Calculated properties

| formula | symmetry | case | theory | remark | result |
|---|---|---|---|---|---|
| HfSi4C3Ge2 | I-4m2 | -2% uniaxial strain along [001] | PBEsol | doubtful | energy relative to the unstrained cell 2.904 meV/atom |
| Ba2SrTi3O9 | Pmm2, #25 | -0.5% uniaxial strain along [100] | PBE | - | energy relative to the unstrained cell 0.192 meV/atom; uniaxial stress, positive in tension -0.935 GPa |
| ordered Sn0.5Ge0.5Se0.5Te0.5 | R3m, #160 | +3% biaxial strain in the (0001) plane | MACE-MPA-0 (machine-learned potential) | - | energy relative to the unstrained cell 7.295 meV/atom; mean in-plane stress, positive in tension 1.413 GPa |
| ordered HfSn0.5Ge0.5O4 | Immm, #71 | +0.5% biaxial strain in the (100) plane | PET-OMAD-S+D3(BJ) (machine-learned potential) | - | energy relative to the unstrained cell 0.621 meV/atom; mean in-plane stress, positive in tension 1.747 GPa |
| NaZnP | P4/nmm, #129 | +3% uniaxial strain along [001], other dimensions held | PET-OMAD-S (machine-learned potential) | - | energy relative to the unstrained cell 3.337 meV/atom; uniaxial stress, positive in tension 1.808 GPa |
| Ti3CoPd2Ge3 | Amm2, #38 | +1% uniaxial strain along [100] | MACE-MPA-0 (machine-learned potential) | - | energy relative to the unstrained cell 0.527 meV/atom; uniaxial stress, positive in tension 1.147 GPa |
| BaSrHf2O6 | P4/mmm | -1.5% biaxial strain in the (001) plane | PBEsol | doubtful | energy relative to the unstrained cell 8.786 meV/atom |
| WNb3Se7Te | P3m1, #156 | -1.5% biaxial strain in the (0001) plane | r2SCAN+D3(BJ) | - | energy relative to the unstrained cell 6.776 meV/atom; mean in-plane stress, positive in tension -3.067 GPa |
| ordered Sc0.5Al0.5N | P4/mmm, #123 | +1.5% biaxial strain in the (100) plane | PET-MAD-S 1.6+D3(BJ) (machine-learned potential) | - | energy relative to the unstrained cell 7.341 meV/atom; mean in-plane stress, positive in tension 7.801 GPa |
| In2AlP2As | Cm, #8 | +2% uniaxial strain along [010], other dimensions held | PBEsol | - | energy relative to the unstrained cell 3.573 meV/atom; uniaxial stress, positive in tension 2.337 GPa |
| Bi4PO4I | C2/m | -1% biaxial strain in the (010) plane | SevenNet-l3i5 (machine-learned potential) | - | energy relative to the unstrained cell 1.105 meV/atom; mean in-plane stress, positive in tension -0.878 GPa |
| TiWN2 | P-6m2, #187 | +2% biaxial strain in the (0001) plane, other dimensions held | SevenNet-l3i5 (machine-learned potential) | doubtful: it relaxed to a cell whose proportions differ from the given one's by over 8% | energy relative to the unstrained cell 15.46 meV/atom; mean in-plane stress, positive in tension 12.46 GPa |
| Ba2ScTaO6 | Pmm2, #25 | +1.5% uniaxial strain along [100] | PBE | - | energy relative to the unstrained cell 2.373 meV/atom; uniaxial stress, positive in tension 3.564 GPa |
| GaAl3S6 | R3 | +1.6% biaxial strain in the (0001) plane, other dimensions held | PBE | - | energy relative to the unstrained cell 6.135 meV/atom; mean in-plane stress, positive in tension 3.470 GPa |
| YSc2N3 | P-3m1, #164 | +1% uniaxial strain along [0001] | PET-OMat-S+D3(BJ) (machine-learned potential) | - | energy relative to the unstrained cell 1.302 meV/atom; uniaxial stress, positive in tension 3.477 GPa |
| CaF2-type cobalt disilicide | - | -2.25% biaxial strain in the (111) plane, other dimensions held | PET-OMAD-S (machine-learned potential) | - | energy relative to the unstrained cell 17.17 meV/atom; mean in-plane stress, positive in tension -9.442 GPa |